DFT results

With LAK on r2SCAN geometries, we obtain for an H atom (of a hydroxyl; nearest O at 0.997 and 1.70 Å; its O has Zn at 1.96 Å (which has 3 O), Zn at 1.96 Å (4 O), In at 2.44 Å (6 O)) at an O vacancy holding two H (charge +2; as one H on metal and a hydroxyl; the missing O was bonded to 1 In and 3 Zn; nearest metals Zn at 2.0 Å, Zn at 2.0 Å, In at 2.1 Å, Zn at 2.4 Å and Zn at 3.6 Å) in amorphous InGaZnO_x (In/Ga/Zn molar ratio 1/1/2) (remark: such values missed their lab check, which had only other elements; a learned potential made the glass) a quadrupole coupling C_Q of ²H of 0.201 MHz and a field-gradient asymmetry η of 0.02.
With r2SCAN+rVV10, we obtain for the reaction 1/2 H2(g) → H(surface) on bare Cu(111) following hydrogen adsorption, 9.1 × 10¹⁴ cm⁻² H added (in-plane supercell area: 0.66 nm2) (remark: this method missed its lab check) a mean reaction energy (from zero up to this coverage) of -0.36 eV and a mean reaction energy (from 6.1 per nm² up to this coverage) of -0.34 eV.